Calculated properties

crystal  symmetry  case  theory  result  observed
AcInGe  I41md, no. 109  -  r2SCAN  energy of formation -0.67 eV/atom  -
LaLuTe3  Cmcm  -  PBE  net moment 0.00 μB/atom  -
PbLa2F2  P-3m1, no. 164  (01-13) facet  r2SCAN  surface energy 0.60 J/m2  -
Ni3Zn2Ge2  R-3m, no. 166  -  r2SCAN  volume 13.1 Å³/atom  -
NaInSi2O6  C2/c, no. 15  point defect V(In)^{0}, In-rich  r2SCAN  defect formation energy 10.45 eV  -
Zr2Al4C5  R-3m  interstitial He  r2SCAN  binding energy of one added He atom -1.90 eV; volume that one added He atom takes up 3.2 Å³; change of the cell's net moment with one He atom added 0.00 μB  -
BiSnI  P3m1, no. 156  ISPIN = 1  r²SCAN+rVV10  volume 41.2 Å³/atom  -
WAl  P4/nmm, no. 129  -  PBE  volume 15.6 Å³/atom  -
Sr2CaH6  P-62m, no. 189  -  r2SCAN  density 3.01 g/cm³; energy above competing phases 14 meV/atom; cohesive energy 2.84 eV/atom  -
wurtzite copper iodide  P63mc, no. 186  -  r²SCAN+rVV10  computed band gap 1.72 eV  CuI (γ, cubic, F-43m): band gap 3.12 eV (direct, at low temperature)
O-doped (10^16.35 cm⁻³) CuI alloyed with 20% CuBr and grown at 225 °C with an anion share of 0.74  -  -  VASP (PBEsol with hybrid band edges)  log10 of the holes per cm³ 18.43; acceptor level 0.477 eV; log10 of the compensating charge per cm³ 17.34; supersaturation -0.569 eV  -
Ba4BeZnP4  I222  -  r²SCAN+rVV10  energy of formation -1.09 eV/atom  -
Sc3ZnO  Pm-3m, no. 221  -  r2SCAN  computed band gap 0.00 eV  -
Yb3Si5  P-62m  -  r²SCAN+rVV10  density 7.11 g/cm³; energy above competing phases 8 meV/atom; cohesive energy 4.48 eV/atom; states at Fermi level 0.84 per eV per atom  -
BiScO3 (bismuth scandate)  R-3, no. 148  -  HSE06  computed least direct gap 4.60 eV  -
La2PtGe  Amm2  -  PBEsol  resistivity at 300 K of a square wire 8 nm wide 59.2 μΩ cm  -
SrPtSb-type BaPtAs  -  -  r2SCAN  density 8.65 g/cm³; energy above competing phases 21 meV/atom; cohesive energy 4.66 eV/atom; states at Fermi level 0.55 per eV per atom  -
SmCo2B2  I4/mmm, no. 139  (001) facet  RPBE  barrier to splitting gaseous N2 in RPBE 0.99 eV; adsorption energy of whole N2 in RPBE -0.45 eV; energy of N2's fragments side by side in RPBE -1.46 eV  -
β-DyAl3  -  -  r2SCAN  energy of formation -0.46 eV/atom  -
CsNaMg(CO3)2  R-3, no. 148  -  HSE06+D3  computed least direct gap 5.55 eV; density 3.51 g/cm³  -
LiAg2VO4  Pmn21, no. 31  -  r2SCAN  net moment 0.00 μB/atom  -
Li2Ba2Ge3  Cmcm  -  PBE  energy of formation -0.49 eV/atom  -
RbIr2Sb2  I4/mmm, no. 139  (001) facet, another cut of the same face  r2SCAN  surface energy 0.43 J/m2  -
LiHg3  P63/mmc  -  r2SCAN  net moment 0.00 μB/atom  -